Sr₂Cu₂CoO₂Se₂(100) surface (I4/mmm, No. 139), 5.8 Å thin film
functional: PBEsol+DMFT
highest long-lived on-site d-electron moment in the paramagnetic (PM) phase: 2.731 μB
maximum equal-time d-shell moment: 2.781 μB

Ti-V-Pt compound TiVPt₆ (P4/mmm, No. 123)
functional: PBEsol+DMFT
highest long-lived on-site d-electron moment in the paramagnetic (PM) phase: 1.584 μB
maximum equal-time d-shell moment: 2.301 μB